Ca₅LaAg₄Ga₂ (space group Cmmm), near configuration | HISS | electronic density of states near the Fermi level (within about 0.4 eV): 0.538 states/eV per atom
Nb₂Te (space group P4/nmm) | r2SCAN+D3(BJ)-ATM | electronic density of states near the Fermi level (within about 0.4 eV): 0.630 states/eV per atom
W₂TiSi₂C₅ (space group R3m), Ge substituting for C (site 3 of 5), 1 out of 20 | SOGGA11 | electronic density of states near the Fermi level (within about 0.4 eV): 0.388 states/eV per atom
HfNi4Al3 (space group R-3m), neutral Ni vacancy (next to 5 Al, 3 Hf and 6 Ni), 32-atom cell | DFT-r2SCAN | electronic density of states near the Fermi level (within about 0.4 eV): 0.491 states/eV per atom